Simulation summary

r2SCAN gives Ti11Mo5N15 (P4mm) a shear modulus of 177 GPa and a Young's modulus of 446 GPa.

RPBE predicts that the (0 1 0) La2PbBi surface (Cmcm, #63) has an adsorption energy of whole N2 in RPBE of -0.51 eV.

PBEsol gives VNi2Be (P63/mmc, #194) a formation energy of -0.20 eV per atom.

r2SCAN gives the (1 0 0) CdSc4Hf(AsO4)6 surface (Imm2, #44) a surface energy of 0.66 J/m².

DD-r2SCANH with spin-orbit coupling gives Al2SnS4 (I422, #97) an excess of the least direct gap over the band gap by DD-r2SCANH of 0.32 eV.

r2SCAN gives Chevrel-phase DyMo6Se8 a formation energy of -0.84 eV per atom.

the study of doping limits (r2SCAN, against HSE06's band edges) gives In14AlSb3As12 (P1, #1) a p-type doping limit above the valence-band top of -0.38 eV and a n-type doping limit below the conduction-band bottom of -1.06 eV.

r2SCAN gives the (21-30) TiTaN2 surface (P-6m2, #187) a surface energy of 2.85 J/m².

r2SCAN predicts that Ta12VO33 (C2, #5) (remark: the magnetic order is undecided) has a magnetic moment of 0.02 μB per atom.

r2SCAN+U predicts that FeGa3O6 (Ia-3, #206) has a magnetic moment of 0.00 μB per atom.

r2SCAN gives Cs2Ba4Sc20Hf2Ge6N17 (I4/mmm, #139) a volume of 17.8 Å³ per atom.

r2SCAN gives PtSi2 (Pnnm, #58) a bulk modulus of 161 GPa.

r2SCAN gives Ba5SrMg2Si4O16 (P2, #3) an electronic permittivity by r2SCAN of 3.24.

r2SCAN gives Pt2GaGe (Pmc21) a shear modulus of 57 GPa and a Young's modulus of 151 GPa.

r2SCAN gives Ti7Mo2C6Sb2 (C2/m) a magnetic moment of 0.00 μB per atom.

r2SCAN predicts that the (0001) NaTi12B6N6S6 surface (P-62m, #189) (differently terminated) has a surface energy of 0.45 J/m².

r2SCAN+rVV10 predicts that the (01-14) surface of Ca4Cd2As2Se3 (P-3m1) has a surface energy of 0.69 J/m².

PBE0 gives ZnBeF4 (I41/amd, #141) a formation energy of -2.89 eV per atom.

r2SCAN gives Ti2BiN (Pmmn, #59) a bulk modulus of 60 GPa.

HSE06 gives Ge2SeS (R3m, #160) a volume of 22.4 Å³ per atom.

r2SCAN+rVV10 gives CaBiO2Cl (Cmcm) a magnetic moment of 0.00 μB per atom.

HSE06 gives LiCa3RuO6 (R-3c, #167) a computed least direct gap of 2.85 eV.

r2SCAN gives the (1 1 0) Ta7C6 surface (I4/mmm, #139) a work function of 3.63 eV.

r2SCAN predicts that CoNiPt4 (P3m1, #156) has a shear modulus of 88 GPa and a Young's modulus of 236 GPa.

r2SCAN gives Pt12Cu8Be (C2/m, #12) a computed band gap of 0.00 eV.

r2SCAN predicts that Sc2Ti8C9 (C2/m, #12) has a bulk modulus of 205 GPa.

r2SCAN predicts that Er3Sb5O12 (I-43m) has a shear modulus of 49 GPa and a Young's modulus of 121 GPa.

r2SCAN+rVV10 gives NaGe10MoTe8Se4 (P3m1) a formation energy of -0.15 eV per atom.

r2SCAN gives Zn5InTe6 (R3m) a magnetic moment of 0.00 μB per atom.

r2SCAN predicts that B16C9N13 (P-3, #147) has a density of 2.09 g/cm³, an energy above competing phases of 70 meV/atom and a cohesive energy of 6.93 eV/atom.

r2SCAN gives BaPrAlTiO6 (P4mm, #99) a volume of 11.8 Å³ per atom.

r2SCAN gives half-Heusler MnIrSn a magnetic moment of 0.00 μB per atom.